DFT results

optB88-vdW predicts that ZrGe₂SiS₈ (Imm2) (at 4 GPa) has a near-Fermi-level density of states (DOS, window half-width ≈ 0.4 eV) of 0.297 states/eV per atom. GGA-PBEsol gives CSi₇ (Amm2) a near-Fermi-level density of states (DOS, window half-width ≈ 0.2 eV) of 0.110 states/eV per atom. AM05 gives BaCaHf2O6 (P4/mmm) (on the lattice of BaCaTi2O6) (remark: doubtful) a mh* (harmonic average over directions) of 1.167 mₑ. GGA-PBEsol gives InGa6AlN8 (Pm) an a of 5.225 Å, a cell length b of 3.210 Å, a lattice constant c of 11.18 Å, a mass per unit volume of 5.954 g/cm^3, a mean nearest-neighbour (NN) spacing of 1.941 Å and a lattice parameter β (conventional cell) of 90.12 degrees. PBE+U predicts that Mn₃K₂O₄ (C2/c) has an atomic volume of 16.4 Å³ per atom. CHGNet 0.3.0 (machine-learned potential) gives ZrWSi₂O₈ (Pm) a lowest q = 0 optical phonon frequency ν_opt (minus sign if imaginary) of 88.71 cm^-1. GGA-PBE predicts that Ag2ScAlO4 (P-3m1) has a mass per unit volume of 5.728 g/cm^3, a mean nearest-neighbour (NN) spacing of 2.055 Å, an a of 3.074 Å, a lattice constant c of 12.46 Å and an average nearest-neighbor distance at the 2-coordinate Ag site of 2.109 Å. PBE+D3(BJ) gives VMo₃S₈ (P-6m2) (-3% biaxial strain in the (0001) plane) a perpendicular strain ε⊥ along the (0001) normal of 1.167 %.